{"compound": "CoAsO3", "space_group": "#161", "system": "+3% biaxial strain in the (0001) plane", "method": "MACE-MPA-0 (machine-learned potential)", "remark": "doubtful: it relaxed to a cell whose proportions differ from the given one's by over 8%", "total energy per atom referenced to zero strain [meV per atom]": 14.58, "direction-averaged in-plane stress σip (positive for tension) [GPa]": 5.563}
{"compound": "WMoS2Te2", "space_group": "#156", "system": "+1.5% biaxial strain in the (0001) plane", "method": "PET-OMat-S+D3(BJ) (machine-learned potential)", "total energy per atom referenced to zero strain [meV per atom]": 6.448, "direction-averaged in-plane stress σip (positive for tension) [GPa]": 3.237}
{"compound": "Fe3Co2Ni", "space_group": "#65", "system": "+1.5% biaxial strain in the (010) plane, other dimensions held", "method": "MACE-MPA-0 (machine-learned potential)", "total energy per atom referenced to zero strain [meV per atom]": 7.286, "direction-averaged in-plane stress σip (positive for tension) [GPa]": 6.454}
{"compound": "CuMnSb", "space_group": "I-4m2", "system": "+2% uniaxial strain along [110], other dimensions held", "method": "PET-OMat-S (machine-learned potential)", "remark": "doubtful", "total energy per atom referenced to zero strain [meV per atom]": 2.179, "longitudinal stress in uniaxial tension (+) or compression (−) [GPa]": 1.784}
{"compound": "BiSb", "space_group": "#160", "system": "+4.5% biaxial strain in the (11-20) plane, other dimensions held", "method": "PBE", "total energy per atom referenced to zero strain [meV per atom]": 27.96, "direction-averaged in-plane stress σip (positive for tension) [GPa]": 2.587}
{"compound": "Zr3O", "space_group": "#155", "system": "-1% uniaxial strain along [11-20]", "method": "SevenNet-0 (machine-learned potential)", "total energy per atom referenced to zero strain [meV per atom]": 0.354, "longitudinal stress in uniaxial tension (+) or compression (−) [GPa]": -0.618}
{"compound": "GaAl4PAs4", "space_group": "#160", "system": "+2% biaxial strain in the (0001) plane, other dimensions held", "method": "PET-OMat-S+D3(BJ) (machine-learned potential)", "total energy per atom referenced to zero strain [meV per atom]": 9.883, "direction-averaged in-plane stress σip (positive for tension) [GPa]": 3.395}
{"compound": "GaAlAsSb", "space_group": "#156", "system": "+5.4% shear strain between [1-100] and [0001]", "method": "optB88-vdW", "total energy per atom referenced to zero strain [meV per atom]": 6.356, "shearing stress [GPa]": 1.375}
{"compound": "HfPtSe2Te2", "system": "sheet, -1.5% biaxial strain in its plane", "method": "PET-OMAD-S (machine-learned potential)", "total energy per atom referenced to zero strain [meV per atom]": 3.860, "mean normal membrane stress (tension positive) [N/m]": -1.091}
{"compound": "Fe2O3", "space_group": "#167", "system": "-2% uniaxial strain along [0001]", "method": "MACE-MPA-0 (machine-learned potential)", "total energy per atom referenced to zero strain [meV per atom]": 2.292, "longitudinal stress in uniaxial tension (+) or compression (−) [GPa]": -3.164}
{"compound": "NaLiV2Se4", "space_group": "#10", "system": "-0.75% uniaxial strain along [001]", "method": "MACE-MPA-0 (machine-learned potential)", "total energy per atom referenced to zero strain [meV per atom]": 0.167, "longitudinal stress in uniaxial tension (+) or compression (−) [GPa]": -0.353}
{"compound": "Ba2SrTi3O9", "space_group": "#65", "system": "+2.4% uniaxial strain along [100], other dimensions held", "method": "rigid-ion Morse (force field)", "total energy per atom referenced to zero strain [meV per atom]": 6.635, "longitudinal stress in uniaxial tension (+) or compression (−) [GPa]": 6.860}